DFT (PBEsol) gives the (001) surface of beta-PtO2 in Pnnm (6.3 Å film) a workfunction of 5.66 eV.

DFT (PBEsol) gives the (0001) surface of TaNb2Co9 in R-3m (12.3 Å film) a workfunction of 4.88 eV.

r2SCAN meta-GGA gives the (100) surface of Ti2PdZn in I4/mmm (7.7 Å film) a workfunction of 3.92 eV.

r2SCAN meta-GGA gives the (0001) surface of Pt3Al2 in P63/mmc (13.0 Å film) a workfunction of 4.85 eV.

HSEsol gives the (100) surface of MoIr2 in Pnma (4.8 Å film) a workfunction of 5.10 eV.

HSE06 hybrid DFT predicts that a S atom occupying an I lattice site in a sheet of PtLaI (1 in 8) (remark: doubtful) has a workfunction of 4.85 eV.

HSE06 hybrid DFT gives BiHfMg(100) in #129 (10.8 Å film) a workfunction of 3.97 eV.

DFT (PBEsol) gives In₃Zr₂Sc(100) in #65 (4.4 Å film) a workfunction of 3.83 eV.

HSE12 gives RhMo₅Nb₆(001) in #71 (6.8 Å film) a workfunction of 4.78 eV.

mBEEF gives a sheet of V2MoS6 in C2/m (1 layer) a workfunction of 5.97 eV.

HSE06 hybrid DFT predicts that Cu₃Ni₂Pt(010) in #8 (6.5 Å film) (remark: doubtful) has a workfunction of 4.30 eV.

r2SCAN meta-GGA gives the (100) surface of Pd4Au5 in I4/mmm (8.5 Å film) a workfunction of 4.96 eV.

DFT-LDA predicts that IrTi₂(100) in #139 (7.6 Å film) has a workfunction of 3.34 eV.

DFT (PBEsol) gives the (11-20) surface of PtAgCu2 in R-3m (4.1 Å film) a workfunction of 4.75 eV.

DFT (PBEsol) predicts that L12-ordered Cu₃Ag(111) (8.6 Å film) has a workfunction of 4.85 eV.

HSE06 hybrid DFT gives MoVNb₂(110) in #225 (4.5 Å film) a workfunction of 4.50 eV.